crystal  space group  theory  absorption of a small sphere in water (400 to 700 nm) [μm²/μm³]  absorption of a small sphere in water (700 to 1350 nm) [μm²/μm³]
Al3Ag5  Pmm2  r²SCAN  14  2.4
PdMo4Zr9  P6_3/mmc  r²SCAN  12  3.6
AgPt2Sc2  P4/mbm  r²SCAN  21  5.6
Pt4EuB  P6/mmm  r²SCAN  15  4.6
Zn5Rh2Ba  Immm  r²SCAN  26  5.5
ZnZrMg2  P4mm  r²SCAN  11  4.9
Ga3RuHf2  P6_3/mmc  r²SCAN  12  4.1
CaNi2B  P6222  r²SCAN  20  4.5
PdRhSrSb2  P4/nmm  r²SCAN  31  7.0
Sn6Pd6Ca5  Im-3m  r²SCAN  19  8.0
Al2Y2Ge3  C2/m  r²SCAN  11  4.8
Ga2Ta5Sb  Fmmm  r²SCAN  12  4.8